Task: estimate the DFT (r2SCAN) result for a P substitutional on Si adjacent to a vanadium substitutional on Si in 4H-SiC (most stable geometry for each charge state) (remark: the pair may not be bound; not checked against measurements).
Answer: lowest principal value of the elastic dipole (positive if it expands the crystal) (charge +2, Fermi level at the valence band top) -8.9 eV, middle principal value of the elastic dipole (positive if it expands the crystal) (charge +2, Fermi level at the valence band top) 3.1 eV and highest principal value of the elastic dipole (positive if it expands the crystal) (charge +2, Fermi level at the valence band top) 5.7 eV

Q: What does DD-r²SCAN give for Sc on Al's site next to Zr on Al's site in wurtzite AlN in P63mc (in its lowest form at each charge) (remark: not checked against measurements)?
A: The lowest principal value of the elastic dipole (positive if it expands the crystal) (charge +1, Fermi level at the valence band top) is 18.9 eV, the middle principal value of the elastic dipole (positive if it expands the crystal) (charge +1, Fermi level at the valence band top) is 21.9 eV and the highest principal value of the elastic dipole (positive if it expands the crystal) (charge +1, Fermi level at the valence band top) is 22.8 eV.

Q: What does hybrid DFT (HSE06) give for a F substitutional on O adjacent to a Sn substitutional on Zn in zincite (ZnO) (most stable geometry for each charge state) (remark: the pair may not be bound; not checked against measurements)?
A: The lowest principal value of the elastic dipole (positive if it expands the crystal) (charge +3, Fermi level at the valence band top) is 17.4 eV, the middle principal value of the elastic dipole (positive if it expands the crystal) (charge +3, Fermi level at the valence band top) is 24.2 eV and the highest principal value of the elastic dipole (positive if it expands the crystal) (charge +3, Fermi level at the valence band top) is 24.2 eV.

Task: estimate the DFT (r2SCAN) result for a Ga substitutional on Zr adjacent to a Ta substitutional on Zr in monoclinic ZrO2 in P2_1/c (most stable geometry for each charge state) (remark: not checked against measurements).
Answer: lowest principal value of the elastic dipole (positive if it expands the crystal) (charge 0) -15.6 eV, middle principal value of the elastic dipole (positive if it expands the crystal) (charge 0) -9.2 eV and highest principal value of the elastic dipole (positive if it expands the crystal) (charge 0) -3.2 eV

Task: estimate the hybrid DFT (HSE06) result for N on C's site next to Sn on C's site in C in Fd-3m (in its lowest form at each charge).
Answer: lowest principal value of the elastic dipole (positive if it expands the crystal) (charge +1, Fermi level at the valence band top) 44.0 eV, middle principal value of the elastic dipole (positive if it expands the crystal) (charge +1, Fermi level at the valence band top) 48.2 eV and highest principal value of the elastic dipole (positive if it expands the crystal) (charge +1, Fermi level at the valence band top) 48.2 eV

Q: What does hybrid DFT (HSE06) give for interstitial Ar in alpha-quartz GeO2 (at the lowest point of the migration energy curve) (remark: not checked against measurements)?
A: The lowest principal value of the elastic dipole (positive if it expands the crystal) (charge 0) is 4.8 eV, the middle principal value of the elastic dipole (positive if it expands the crystal) (charge 0) is 5.5 eV and the highest principal value of the elastic dipole (positive if it expands the crystal) (charge 0) is 12.9 eV.

Task: estimate the hybrid DFT (HSE06) result for a Sr substitutional on Hf adjacent to an Y substitutional on Hf in ordered Hf0.5Zr0.5O2 in Pc (ordered phase of the alloy, minimum-energy defect configuration at each q) (remark: not checked against measurements).
Answer: lowest principal value of the elastic dipole (positive if it expands the crystal) (charge -1, Fermi level at the valence band top) 22.4 eV, middle principal value of the elastic dipole (positive if it expands the crystal) (charge -1, Fermi level at the valence band top) 27.6 eV and highest principal value of the elastic dipole (positive if it expands the crystal) (charge -1, Fermi level at the valence band top) 33.3 eV

Task: estimate the hybrid DFT (HSE06) result for a substitutional Zn atom adjacent to a substitutional Zn atom in diamond cubic Si (most stable geometry for each charge state) (remark: the spin is unsure).
Answer: lowest principal value of the elastic dipole (positive if it expands the crystal) (charge 0) -2.2 eV, middle principal value of the elastic dipole (positive if it expands the crystal) (charge 0) 7.4 eV and highest principal value of the elastic dipole (positive if it expands the crystal) (charge 0) 7.4 eV

Q: What does HSEsol give for a Nb substitutional on Hf adjacent to an Y substitutional on Hf in monoclinic HfO2 (most stable geometry for each charge state) (remark: not checked against measurements)?
A: The lowest principal value of the elastic dipole (positive if it expands the crystal) (charge 0) is 1.5 eV, the middle principal value of the elastic dipole (positive if it expands the crystal) (charge 0) is 3.3 eV and the highest principal value of the elastic dipole (positive if it expands the crystal) (charge 0) is 6.6 eV.

Task: estimate the hybrid DFT (HSE06) result for a F substitutional on N adjacent to an In substitutional on Ga in wurtzite GaN in P6_3mc (most stable geometry for each charge state) (remark: not checked against measurements).
Answer: lowest principal value of the elastic dipole (positive if it expands the crystal) (charge 0) 7.2 eV, middle principal value of the elastic dipole (positive if it expands the crystal) (charge 0) 15.9 eV and highest principal value of the elastic dipole (positive if it expands the crystal) (charge 0) 18.4 eV

Task: estimate the DFT (r2SCAN) result for an Al substitutional on Si adjacent to interstitial K in alpha-quartz SiO2 (most stable geometry for each charge state) (remark: the supercell may bias an open shell's anisotropy; depends on the cell's size; not checked against measurements).
Answer: lowest principal value of the elastic dipole (positive if it expands the crystal) (charge +1, Fermi level at the valence band top) 2.7 eV, middle principal value of the elastic dipole (positive if it expands the crystal) (charge +1, Fermi level at the valence band top) 9.6 eV and highest principal value of the elastic dipole (positive if it expands the crystal) (charge +1, Fermi level at the valence band top) 17.2 eV

Q: What does DD-r²SCAN give for Ca on Al's site next to interstitial Cu in α-Al2O3 in R-3c (in its lowest form at each charge) (remark: the supercell may bias an open shell's anisotropy; not checked against measurements)?
A: The lowest principal value of the elastic dipole (positive if it expands the crystal) (charge +2, Fermi level at the valence band top) is 31.7 eV, the middle principal value of the elastic dipole (positive if it expands the crystal) (charge +2, Fermi level at the valence band top) is 33.7 eV and the highest principal value of the elastic dipole (positive if it expands the crystal) (charge +2, Fermi level at the valence band top) is 59.3 eV.

Task: estimate the HSEsol result for Zn on Al's site in rhombohedral LaAlO3 in R-3c (in its lowest form at each charge) (remark: rough, as the host's stress is far from linear; the supercell may bias an open shell's anisotropy; not checked against measurements).
Answer: lowest principal value of the elastic dipole (positive if it expands the crystal) (charge +1, Fermi level at the valence band top) 3.8 eV, middle principal value of the elastic dipole (positive if it expands the crystal) (charge +1, Fermi level at the valence band top) 9.7 eV and highest principal value of the elastic dipole (positive if it expands the crystal) (charge +1, Fermi level at the valence band top) 12.9 eV